r2SCAN gives rhombohedral Gd6WO12 in R-3 a volume of 14.1 Å³/atom.
r2SCAN+rVV10 gives K2HfTe3 in C2/m a volume of 34.4 Å³/atom.
HSE06 gives orthorhombic CaScTiO4F in Pnma a volume of 12.8 Å³/atom.
r2SCAN gives cubic Pb4Al6O13 in I-43m a volume of 16.3 Å³/atom.